First-principles data

| Compound | Space group | Case | Functional | Remark | Result |
|---|---|---|---|---|---|
| Ba₅Al₆ | P6̄m2, No. 187 | Rb_Ba center (5-fold site), site fraction 1/15 | r2SCAN | - | substitution energy 1.0 eV |
| Ca₂Zn₇Ga | P4̄m2, No. 115 | Au_Zn center (site 2 of 5), x_Au = 14.3% | r2SCAN | doubtful: the k-mesh, or the interpolation on it, may be too coarse | a-axis lattice constant 4.191 Å; c lattice constant 10.74 Å |
| TaTiMoAl₈Ni | P3m1, No. 156 | - | PBEsol+DMFT | - | maximum long-time d-shell magnetic moment in the paramagnetic phase 0.137 μB; max. instantaneous d moment 1.795 μB; quasi-particle mass in units of the bare band mass 1.093 |
| Rb₂PbO₃ | Pnma, No. 62 | (110) surface plane, d_slab = 7.9 Å | PBEsol+D3 | doubtful: it includes the strain energy of another functional's geometry | surface energy per unit area 0.6 J/m2 |